Calculated properties

crystal & space group & system & theory & remark & result \\
\hline
interstitial O near the interface of amorphous HfO2 on amorphous InGa3Zn2O8 & - & 0.3 Å into the amorphous InGa3Zn2O8 from interface 1, bonded to 1 O + 2 Zn at charge +1, bonded to 2 Hf + 2 Zn at charge -2 & HSE06 hybrid DFT & one site in one model & net magnetic moment (spin only) in charge state 0 0.00 Bohr magnetons; distance from the O atom to its nearest bonded neighbour, O, charge state 0 1.434 angstrom; atomic charge of O in the intrinsic atomic orbital basis, charge state 0 -0.59 e \\
surface reaction Rh(hfac)(CO)$_{2}$* -> Rh(CF$_{3}$C(O)CC(CF$_{3}$)O)(CO)$_{2}$* + H* over the (111) facet of Rh precovered with 2.5 CH$_{3}$ per nm² & - & 1.57 nm² cell, hfac: hexafluoroacetylacetonate & harmonic transition-state theory on RPBE//rev-vdW-DF2 & the search may have missed a lower arrangement of the layer; may be too fast, as any rise to the separated fragments isn't counted & log10 k$_{f}$(200 °C) in s⁻¹ 3.5; log10 k$_{f}$(300 °C) in s⁻¹ 5.3; log10 k$_{f}$(400 °C) in s⁻¹ 6.5; log10(s$_{r}$) at 300 °C, with s$_{r}$ the reactive sticking coefficient without blocking by the layer -10.6 \\
amorphous SiO$_{2}$ with 4.1 OH groups per square nanometer & - & reaction O-H* + O-Fe(C5H5)* → (O)2Fe* + CpH (later ligand exchange; following O-H* + FeCp2 → O-Fe(C5H5)* + CpH; the grafted Fe is bonded to one O and one OH of the surface), 1.45 nm² simulation cell & r2SCAN+rVV10 & a structure isn't fully relaxed; one patch of a glass that a learned potential made & R(H-C) in the transition-state geometry, new bond 1.45 angstrom; R(Fe-O) in the transition-state geometry, new bond 1.93 angstrom; TS bond length of the O–H bond that is cleaved 1.46 angstrom; TS bond length r(Fe–C), shortest of 5 bonds broken in the reaction 1.98 angstrom; TS bond length r(Fe–C), longest of 5 bonds broken in the reaction 2.04 angstrom; lower bound on the imaginary frequency of the transition state 986 cm^-1 \\
atomic Cl adsorbed on Ni-terminated δ-Ni2Si(100) (axes b < a < c) precovered with 5.7 I per nm² & - & 1.05 nm² cell & rev-vdW-DF2 & - & minimum bond length from adsorbed-species chlorine to surface silicon 2.26 angstrom; minimum bond length from adsorbed-species chlorine to surface nickel 2.28 angstrom \\
SiO$_{2}$/Si(001) stack stretched biaxially by 1.5% & - & Si atom (bonded to 3 Si at 2.37 to 2.48 Å; 2.1 Å from the defect's centre; 8.6 Å into the Si from the interface) at a Si vacancy (charge +1; spin moment 1 μB; 7.6 Å into the Si from the interface) in a stack & HSE06 ΔSCF & atoms' shifts narrowly missed their lab check; one small model of the interface; the mean of any spin-split line; the frozen core made Si's shifts 12% too large in test molecules & Si 2p binding energy shift with respect to the average in the interior of defect-free silicon 0.55 eV \\
4H-SiC & P63mc & Cl on C's site next to interstitial N, 4H polytype, charge -1, spin 1/2, on the hexagonal site of C, about Cs symmetry, nucleus: Si with 4 C at 1.84 to 1.90 Å and 1 Si at 2.51 Å, 2.51 Å from the atom with the most spin, mean of 2 alike & r2SCAN on HSE06 geometries & rough, as it's sensitive to the k-mesh; the isotropic part lacks core polarization & Fermi-contact hyperfine coupling a for silicon-29 -25.7 MHz; b(²⁹Si) (A∥ = a + 2b) -1.07 MHz \\
BH$_{3}$* + I* → BH$_{2}$* + HI* on Mo(110) predosed to 6.2 I per nm² & - & periodic surface cell of 1.12 square nanometres & rev-vdW-DF2 & the barrier may be too high, as the path starts above the reactants' lowest state & length of the breaking B-H bond in the transition state 1.62 angstrom; length of the forming H-I bond in the transition state 1.91 angstrom; ν$_{imag}$ of the transition state (magnitude, slab frozen) 681 cm^-1; net adsorbate charge at the transition state from Bader analysis -0.94 e; ZPE correction to E$_{a}$,fwd -0.18 eV \\
boundary diffusion of W in hcp Ru along the (11$\bar{2}$3)[1$\bar{1}$00] symmetric tilt boundary & - & - & r2SCAN meta-GGA & this method missed its lab check & Q along [1$\bar{1}$00] (formation + migration) 2.76 eV; Q along [11$\bar{2}$$\bar{2}$] (formation + migration) 3.00 eV \\
amorphous InGaZnO_x (In/Ga/Zn molar ratio 2/1/3) & - & O atom (bonded to 2 In, 1 Ga and 1 Zn at 1.82 to 2.63 Å), sample 3, generated by quenching, no defect introduced & LAK on r2SCAN geometries & such values missed their lab check; a learned potential made the glass; the sign means little, as η is near 1 & NQCC C_Q for ¹⁷O -3.07 MHz \\
reaction Ir(EtCp)(chd)* → Ir(chd)* + (EtCp)* on Ir(211) & - & chd: 1,3-cyclohexadiene & optB88-vdW//rev-vdW-DF2 & the same calculation in rev-vdW-DF2 missed its lab check; an adsorbate's ring lies on the surface, and has nearly left its metal & reaction barrier measured from the adsorbed reactant 0.11 eV \\
pristine (010) facet of β-phase Ga$_{2}$O$_{3}$ & - & surface Ga atom (bonded to 3 O, and to Cl of the adsorbate; 0.1 Å below the adsorbate-free surface's top heavy atom; Ga-O 1.80 to 1.88 Å, Ga-adsorbate Cl 2.27 Å) beside reacted SiHCl3 (split into Cl2HSi (on Ga and O) and Cl (on Ga)), θ = 0.73 nm⁻² & r2SCAN on r2SCAN+rVV10 geometries & the surface is metastable, as it has a lower form; other products may be lower & Ga Bader charge (ground state) 1.85 e; final-state Bader charge of Ga, including the core-hole charge 2.21 e \\
amorphous In-Ga oxide (In:Ga = 2:1) & - & O atom (bonded to 2 In and 1 Ga; 3.10 Å from the defect) at an O vacancy (charge +2; the missing O was bonded to 4 In; nearest metals In at 2.3 Å, In at 2.4 Å, In at 2.5 Å, In at 2.8 Å and In at 3.0 Å) & HSE06 on r2SCAN geometries & such values missed their lab check; a learned potential made the glass & NQCC C_Q for ¹⁷O 5.94 MHz \\
wurtzite GaN & P6$_{3}$mc & Ca atom occupying a Ga lattice site adjacent to a F interstitial defect, charge -2, atom: N with 3 Ga at 1.86 to 1.92 Å and 1 Ca at 2.29 Å, 2.3 Å from the defect & r2SCAN meta-GGA & - & net Bader charge on N in the ground state -1.67 e; N Bader charge variation ΔQ with respect to the perfect lattice -0.06 e \\
single O adatom on clean ZrN(100) & - & - & transition-state theory on rev-vdW-DF2 with r2SCAN+rVV10's prefactor & the same calculation in r2SCAN+rVV10 missed its lab check on barriers; the program warned about an electronic state & single-path hopping rate in the most favourable direction at 25 °C 2.8e+07 s⁻¹; single-path hopping rate in the most favourable direction at 100 °C 2.8e+08 s⁻¹; single-path hopping rate in the most favourable direction at 250 °C 4e+09 s⁻¹; single-path hopping rate in the most favourable direction at 400 °C 1.7e+10 s⁻¹ \\
amorphous In-Zn oxide (In:Zn = 5:1) & - & In atom (bonded to 5 O and 1 H; to 5 O without the defect; 1.94 Å from the defect) at interstitial H (charge -1; as H on metal; nearest metals In at 1.9 Å, In at 1.9 Å, In at 2.3 Å, In at 3.0 Å and Zn at 3.6 Å) & LAK on r2SCAN geometries & such values missed their lab check, which had only other elements; a learned potential made the glass; usually not the lowest form at this charge; the sign means little, as η is near 1 & ¹¹⁵In C_Q -189 MHz \\
lone lead atom on a free-standing one-layer 1T-HfS$_{2}$ membrane with two S vacancies, one in each face and as near each other as possible & - & where the atom settles on the sheet & r2SCAN+rVV10 & - & Pb Bader charge 0.39 e; closest Pb–S distance 2.76 angstrom; closest Pb–Hf distance 3.30 angstrom \\
bare InP(110) surface & - & etch step (*P)2(*PH)InCl → the surface without it + InCl(g) (InCl leaving; once the site has reacted with 1 HCl), in-plane supercell area: 1.47 nm2 & ωB97M-V//r2SCAN+rVV10 & not checked against measurements & energy change of reaction through to fully separated products 3.08 eV \\
chlorine-passivated germanium (001) surface with 2×1 periodicity & - & reaction Si2H6(g) + Cl* → SiH3* + SiH3Cl(g) (exchange with a surface group; the two bonds swap partners) at a surface Sn atom next to Ge, 2.56 nm² simulation cell & ωB97M-V//r2SCAN+rVV10 & not checked against measurements & activation energy from the adsorbed state 2.22 eV; apparent activation energy (TS relative to the separated reactants) 1.76 eV; activation energy of the reverse reaction starting from the adsorbed products 2.82 eV; effective energy barrier including the desorption step (largest climb from any state to any later state) 2.22 eV \\
ZnO (space group P63mc) with 2.08% Ce occupancy of the Zn sites (8.8×10²⁰ Ce atoms per cm³) & - & neutral dopant superlattice, lattice fixed at the undoped r2SCAN value, C$_{s}$ site, without SOC & LAK on r2SCAN geometries & not checked against measurements; another form is close in energy, and other methods may prefer it; the relaxation didn't fully converge & mean energy of the second-lowest majority-spin Ce f level in the conduction band (above the valence band edge) 3.75 eV; bottom of the second-lowest majority-spin Ce f level in the conduction band (above the valence band edge) 3.62 eV; top of the second-lowest majority-spin Ce f level in the conduction band (above the valence band edge) 3.85 eV; filling of the second-lowest majority-spin Ce f level in the conduction band 0.0 %; share on Ce of the second-lowest majority-spin Ce f level in the conduction band 88 % \\
gaseous WO2(NH2)2 & - & name: diamidodioxotungsten & binary-encounter-Bethe (BEB) theory on G0W0 levels//ωB97X-D3(BJ) & not checked against measurements & electron-impact ionisation rate coefficient for Maxwellian electrons at kT = 2 eV 2.5e-16 m³/s; electron-impact ionisation rate coefficient for Maxwellian electrons at kT = 3 eV 2.2e-15 m³/s; electron-impact ionisation rate coefficient for Maxwellian electrons at kT = 5 eV 1.6e-14 m³/s; electron-impact ionisation rate coefficient for Maxwellian electrons at kT = 10 eV 8.5e-14 m³/s \\
[La(C$_{2}$H$_{3}$O$_{2}$)(OH)(H$_{2}$O)$_{7}$]⁺ dissolved in water & - & capped square antiprismatic, singlet, ligand bound by 1 carboxyl O; ligand, in any protonation state: acetate & ωB97M-V/SMD//B3LYP-D4 with no outer waters & - & WBI(La–O_carboxyl) 0.32; La–OH Wiberg bond index 0.37; minimum lanthanum–water Wiberg bond index 0.17; WBI_max(La–OH₂) 0.24 \\
monoclinic ZrO2 & P21/c & Cl on O's site next to interstitial F, in its lowest form at each charge & HSE06 hybrid DFT & the supercell may bias an open shell's anisotropy; not checked against measurements & gradient of formation energy against tensile biaxial strain, (001) plane, charge -1, p-type limit (E$_{F}$ at VBM) -194 meV/%; linear coefficient of E$_{f}$(ε) for uniaxial stress in the [100] direction, ε > 0 in tension, charge state -1, ε$_{F}$ at the VBM -45 meV/% \\
amorphous InGaZnO_x (In/Ga/Zn molar ratio 1/4/1) & - & O atom (of a hydroxyl; neighbours Ga at 2.02 Å (which has 5 O), In at 2.17 Å (6 O), Zn at 2.23 Å (4 O); H at 0.969 Å; 0.97 Å from the defect) at interstitial H (charge -1; as a hydroxyl; nearest metals Ga at 2.5 Å, Zn at 2.7 Å, In at 2.7 Å, Ga at 3.0 Å and In at 3.0 Å) & LAK ΔSCF on r2SCAN geometries & a learned potential made the glass; it may ionize in a larger cell; metals trap two of the electrons, and in HSE06 such forms are almost never as stable as charge +1; includes a lasting rearrangement of the glass; without the cell's charged background, about 0.2 eV higher per unit of positive charge & O 1s BE shift vs. mean O BE of the defect-free film 1.64 eV \\
NiCl adsorbed on Al/Ni-terminated NiAl(110) precovered with 22.4 Ni per nm² & - & 0.94 nm² cell & rev-vdW-DF2 & the surface itself rearranges; the layer rearranges into a higher form than its reference, and a lower one may exist; an adsorbed state may be short-lived & Bader charge on the adsorbate (net) -0.32 e; work function change upon adsorption, ΔΦ -0.16 eV; highest harmonic vibrational frequency of the adsorbate 264 cm^-1 \\
amorphous ternary oxide containing gallium and zinc in a mole ratio of 1 to 1 & - & O atom (neighbours Ga at 1.99 Å (which has 5 O), Zn at 2.00 Å (6 O), Zn at 2.04 Å (4 O), Ga at 2.05 Å (5 O)), sample 4, generated by quenching, no defect introduced & HSE06 ΔSCF on r2SCAN geometries & not checked against measurements; a learned potential made the glass & O 1s BE shift vs. mean O BE of the defect-free film -1.07 eV \\
cyclo[CCHCHCHCH]* + * → cyclo[CCCHCHCH]* + H* on Ti$_{5}$Si$_{3}$(0001) (Si/Ti-terminated) & - & - & optB88-vdW//rev-vdW-DF2 & the same calculation in rev-vdW-DF2 missed its lab check; the program warned about an electronic state & reaction barrier measured from the adsorbed reactant 0.34 eV \\
OH/NH-terminated β-Si$_{3}$N$_{4}$(0001) (6.0 OH/nm², 6.0 NH/nm²) & - & etch step (*N)2(*NH)Si(OH) + HF(g) + NH3(g) → (*N)2(*NH)SiF + H2O(g) + NH3(g) (HF replacing OH, with NH3 as the proton's relay), lateral cell size: 1.50 nm² & HSE06-D3(BJ)//r2SCAN+rVV10 with a ωB97M-V cluster correction & r2SCAN+rVV10 missed its lab check on barriers; a higher saddle may lie on the way; a lower path may exist; the saddle covers only a later part of the step; the saddle covers only part of the step; the surface is metastable, as it has a lower form & reverse barrier height measured from the adsorbed product state 1.40 eV \\
Co-for-Al substitution at the coincidence-site-lattice interface of θ-CuAl$_{2}$(001) (Al-terminated) and TiN(001) & - & one solute per 0.72 nm² of interface, lattice-matched at 1:4 surface cells with a 0° twist, mismatch strain of 0.3% and 0.3% taken up by TiN & r2SCAN meta-GGA & this method missed its lab check; an idealized interface, with no sites tried inside the TiN & Rice-Wang ΔW$_{sep}$ per solute, solute retained on the cleaved CuAl$_{2}$ surface (< 0 embrittling) 0.52 eV; solute effect on work of separation, ΔW$_{sep}$ per unit area, solute on the CuAl$_{2}$ cleavage surface 0.12 J/m^2 \\
gas-phase conversion of TaH$_{2}$I$_{3}$ to TaH$_{3}$I$_{2}$ via protonolysis by H$_{2}$ with release of HI & - & - & ωB97X-D3(BJ) & - & d(Ta–H) of the new bond in the first product 1.72 angstrom; Mayer bond order of the new Ta-H bond in the first product 0.95; net atomic charge of Ta in the first product by Hirshfeld partitioning 0.38 e; H-I bond length in the second product (bond formed by the reaction) 1.61 angstrom; Mayer bond order of the new H-I bond in the second product 0.99 \\
reaction Cu(hfac)(cod)(g) + SiH4(g) → Cu(s) + SiH3OC(CF3)(CHC(CF3)(O))(g) + cod(g) + 1/2 H2(g) & - & cod: 1,5-cyclooctadiene, hfac: hexafluoroacetylacetonate & ωB97M-V with measured sublimation enthalpies & this method missed its lab check & enthalpy change of the reaction at 298 K -0.34 eV \\
F-bearing amorphous HfO$_{2}$, rearranged & - & recoil ejection of HfF from the surface, single trajectory, E$_{recoil}$ = 26.12 eV, HfF with its bridging ligands kicked collectively along the outward normal, 4 Hf–O + 2 Hf–F + 1 F–Hf bonds to the surface, Hf depth 3.49 Å below the top atom, cell area 1.19 nm², 0 K, leaving fragment = kicked atoms + ligands still attached − any lost & r2SCAN molecular dynamics & a learned potential made the glass & elevation gain of the departing fragment at 97.76 fs 3.54 angstrom; elevation gain of the departing fragment at 117.91 fs 4.04 angstrom; elevation gain of the departing fragment at 138.57 fs 4.53 angstrom; elevation gain of the departing fragment at 159.58 fs 5.03 angstrom; elevation gain of the departing fragment at 180.8 fs 5.51 angstrom; elevation gain of the departing fragment at 204.5 fs 6.00 angstrom \\
Sr adatom on a free-standing 1H-WS$_{2}$ monolayer with a nearest-neighbour S divacancy in the top layer & - & at the first-order saddle point of the penetration path & r2SCAN+rVV10 & - & sheet deformation energy 7.65 eV \\